We ran HSE06 on N on O's site next to N on O's site in ZrSiO4 (I41/amd) (charge -1, spin 1/2, about C1 symmetry, nucleus: N with 1 Si at 1.66 Å and 2 Zr at 2.04 to 2.19 Å, part of the defect, 2.76 Å from the atom with the most spin) (remark: this charge is never the stable one) and found that its smallest-magnitude principal value of the ¹⁴N hyperfine tensor is 3.73 MHz, its principal component of A(¹⁴N) with the second-largest magnitude is 4.16 MHz, its principal ¹⁴N hyperfine coupling constant of largest magnitude is 23.9 MHz and its core spin-polarisation contribution to the ¹⁴N Fermi contact term is -6.57 MHz.
We ran HSE06 on a Fe substitutional on B (Fe_B) in BN (F-43m) (charge 0, spin 5/2, about Td symmetry, nucleus: N with 4 B at 1.54 to 1.57 Å, 3.98 Å from the atom with the most spin, mean of 12 alike) and found that its smallest-magnitude principal value of the ¹⁴N hyperfine tensor is 0.58 MHz, its principal component of A(¹⁴N) with the second-largest magnitude is 0.60 MHz, its principal ¹⁴N hyperfine coupling constant of largest magnitude is 1.22 MHz and its core spin-polarisation contribution to the ¹⁴N Fermi contact term is -0.12 MHz.
We ran HSE06 on a W substitutional on Ga (W_Ga) in GaN (charge +1, spin 1, about C3v symmetry, nucleus: N with 3 Ga at 1.98 Å and 1 W at 2.03 Å, 2.03 Å from the atom with the most spin) and found that its smallest-magnitude principal value of the ¹⁴N hyperfine tensor is -1.81 MHz, its principal component of A(¹⁴N) with the second-largest magnitude is -1.81 MHz, its principal ¹⁴N hyperfine coupling constant of largest magnitude is -5.08 MHz and its core spin-polarisation contribution to the ¹⁴N Fermi contact term is -0.79 MHz.
We ran HSE06 on a Ga–N defect pair (Ga_Zr–N_O) in baddeleyite (ZrO₂) (charge +3, spin 1/2, on the O site with 3 Zr at a mean 2.09 Å, about C1 symmetry, nucleus: N with 2 O at 1.29 to 1.35 Å, 1 Ga at 1.94 Å and 1 Zr at 2.79 Å, part of the defect and with the most spin) and found that its smallest-magnitude principal value of the ¹⁴N hyperfine tensor is 10.3 MHz, its principal component of A(¹⁴N) with the second-largest magnitude is 11.2 MHz, its principal ¹⁴N hyperfine coupling constant of largest magnitude is 108 MHz and its core spin-polarisation contribution to the ¹⁴N Fermi contact term is -31.5 MHz.